Simulation summary

Pd₅Ni₂ intermetallic (I4/mmm), (100) slab, 5.4 Å thick layer by LDA (remark: doubtful: it includes the strain energy of another functional's geometry) -> surface formation energy 2.46 J m⁻²